the reaction CCHCH(O)CHCC* + O* → CCHCH(O)CCC* + OH* on Ru(10-11)
functional: rev-vdW-DF2
remark: the barrier may be too low, as DFT didn't follow the whole path
length of the breaking C-H bond in the transition state: 1.54 Å
r(H···O) of the newly forming bond in the transition structure: 1.13 Å
rigid-slab imaginary frequency at the first-order saddle point, given as a positive number: 776 cm-1
q$_{Bader}$(ads) at the TS: -2.41 e
ZPE correction to the forward barrier: -0.16 eV